Ba3H12Li2Na2Sr (P-4m2), Hg atom occupying a Li lattice site, 1 in 4 / PBE / ΔE_sub 3.37 eV
Mg2O5Zn3 (Cm), Li atom occupying a Zn lattice site (site 3 of 3), 1 in 9 / r2SCAN / ΔE_sub 0.94 eV
Sb4Se3Te3, P atom occupying a Se lattice site (site 3 of 3) in a sheet, 1 in 6 / PET-OMat-S (machine-learned potential) / ΔE_sub 1.12 eV
beta-germanium nitride (P6_3/m), S atom occupying a N lattice site (site 2 of 2), 1 in 16 / PBE+D3(BJ) (remark: doubtful: it includes the strain energy of another functional's geometry) / ΔE_sub 2.35 eV
MoS2Te2W (P3m1), Ta atom occupying a W lattice site, 1 in 4 / rev-vdW-DF2 / ΔE_sub -0.96 eV
barium tungstate (BaWO4) (C2/c), N atom occupying an O lattice site, 1 in 16 / r2SCAN / ΔE_sub 5.16 eV
Si4TaTi3 (Pmmm), Sn atom occupying a Ta lattice site, 1 in 4 / PBEsol / ΔE_sub 1.67 eV
Co8Mo2NbTa (P3m1), Cr atom occupying a Mo lattice site (next to 12 Co, 3 Mo and 1 Ta), 1 in 6 / PBEsol / ΔE_sub 0.60 eV